Computed values

| crystal | case | theory | remark | result |
|---|---|---|---|---|
| bare W(110) | reaction [C3H7O]* + Mo(CO)6 → [C3H7O]Mo(CO)5* + CO at a full inhibitor layer of isopropanol (bound by iPrOH → C3H7O* + ½ H2; 4.0 per nm²), less one molecule per cell,, 1.48 nm² cell, gas at 10 Pa | transition-state theory on optB88-vdW//r2SCAN+rVV10 | not checked against measurements; from a constrained structure, not a true saddle; other bonds change too; the top may be a constrained point on the way into the layer; with estimated vibrations | log10(k_rev/s⁻¹) at 250 °C -15.3 |
| amorphous HfO2 with 6.7×10¹⁴ OH/cm² | reaction [C5H7O2]* + HfCp2Me2 → Me* + [C5H7O2]Hf(C5H5)2Me* (HfCp2Me2 = bis(cyclopentadienyl)dimethylhafnium) at a full inhibitor layer of acetylacetone (enol) (bound by Hacac + OH* → C5H7O2* + H2O; 3.3 per nm²), less one molecule per cell,, 1.19 nm² cell, gas at 10 Pa | transition-state theory on rev-vdW-DF2//r2SCAN+rVV10 | not checked against measurements; a product has no bond to the surface, and might desorb; an unconfirmed saddle; one patch of a glass that a learned potential made; with estimated vibrations | log10(k_rev/s⁻¹) at 250 °C 4.6 |
| pristine TiN(100) | reaction Ru(EtCp)(dmpd) → Ru(dmpd)* + EtCp* (Ru(EtCp)(dmpd) = (2,4-dimethylpentadienyl)(ethylcyclopentadienyl)ruthenium) at a full inhibitor layer of trimethoxy(propyl)silane (bound by Si(nPr)(OMe)3 → SiC5H13O2* + CH3O*; 1.7 per nm²), 1.78 nm² cell, gas at 10 Pa | transition-state theory on r2SCAN+rVV10 | not checked against measurements; a product has no bond to the surface, and might desorb; a spectator ligand has slipped on or left its metal; from a constrained structure, not a true saddle; with estimated vibrations | log10(k_rev/s⁻¹) at 250 °C 0.3 |
| bare Ru(0001) | reaction Hf(NMe2)4 → C8H23HfN4* + H* (by C-H scission; Hf(NMe2)4 = tetrakis(dimethylamido)hafnium) at a full inhibitor layer of CF3COOH (bound by CF3COOH → C2O2F3* + ½ H2; 6.3 per nm²), 1.57 nm² cell, gas at 10 Pa | transition-state theory on optB88-vdW//r2SCAN+rVV10 | not checked against measurements; a higher saddle may lie on the way; other bonds change too; the inhibitors move aside, over an unknown barrier; with estimated vibrations | log10(k_rev/s⁻¹) at 250 °C -2.1; lg of the reactive collision probability at the surface at 250 °C -32.3 |